{"compound": "low-cristobalite SiO2(101) with 4.9 F per nm²", "system": "ligand transfer F* + AlF(CH3)2 → CH3* + AlF2(CH3), which hands CH3 to a top Si atom (originally bonded to 3 O and 1 F), simulation cell with a 1.63 nm² cross-section parallel to the surface", "method": "r2SCAN+rVV10", "remark": "this method missed its lab check on barriers; a higher saddle may lie on the way", "Ea from the adsorbed state [eV]": 0.85, "ETS − E_separated reactants [eV]": 0.23, "reverse reaction barrier with an intermediate as the initial state [eV]": 1.58, "overall activation barrier including product desorption (maximum energy increase from any state to a subsequent one) [eV]": 0.85}